r2SCAN predicts that LiGaPO4F [P-1, No. 2] has an atomic volume of 10.4 A^3/atom.
r2SCAN gives Pd2NiO4 [Fd-3m, No. 227] a maximum magnetic moment on an individual atom of 1.46 μB, a magnetization of 0.00 T and an absolute value of the spin polarization at EF of 99 %.
an optimally tuned hybrid (PBE-based) gives Hf2SnO6 [Pnnm] a tuned short-range exact-exchange mixing parameter of 26.0 % and a Wannier function spread (tuning orbital) of 0.94 Å².
r2SCAN predicts that As2O5 [C2/c, No. 15] has a mass density of 4.75 g/cm³, a formation energy ΔEcp relative to the most competing phases of 31 meV per atom and a cohesive energy of the solid of 4.03 eV/atom. As measured, As2O5 (P212121) has a cohesive energy of 4.32 eV per atom. As measured, As2O5 (amorphous) has a density of 4.32 g/cm³ (298 K).
r2SCAN predicts that Au4ZrMg3 [Im-3m, No. 229] has an atomic volume of 18.3 A^3/atom.
r2SCAN predicts that HfScB4 [P6/mmm, No. 191] has a net magnetic moment μ of 0.00 μ_B/atom.
HSE06 gives SnGa2Br8 [C2/m, No. 12] a theoretical electronic band gap of 3.40 eV.
PBEsol predicts that BiTl2Na [P4/mmm, No. 123] has a logarithmic average phonon frequency ω_log of 4.5 meV, a London penetration depth λL in the clean limit of 43 nm, a ξ_clean of 115 nm, a superconducting gap variation over the Fermi surface of 40 % and an electron–phonon coupling constant times mean square phonon energy of 39 meV².
HSE06 gives SrHCl [P4/nmm, No. 129] a theoretical smallest direct band-gap energy Eg,dir of 5.05 eV.
r2SCAN predicts that CrMn2Cl6 [Pnnm, No. 58] has a net magnetic moment μ of 0.00 μ_B/atom.
r2SCAN predicts that Cs3AsF6 [C2/m, No. 12] has an atomic volume of 22.6 A^3/atom.
r2SCAN+rVV10 predicts that ZrLaTlS6 [Pmmm, No. 47] has a mass density of 4.78 g/cm³, a formation energy ΔEcp relative to the most competing phases of 74 meV per atom and a cohesive energy of the solid of 4.82 eV/atom.
r2SCAN+U predicts that Ni3LiO4 [Cmmm, No. 65] has an atomic volume of 8.8 A^3/atom.
r2SCAN+U fit to orders, mean field gives MnRbCl4 [R-3, No. 148] (transition: Curie) a TC^MFA (total-energy mapping) of 395 K.
r2SCAN predicts that VNbSi4 [P6_422, No. 181] has a formation energy from the elements of -0.46 eV/atom.
HSE06 predicts that ThTeI2 [Pnma, No. 62] has a theoretical smallest direct band-gap energy Eg,dir of 1.65 eV.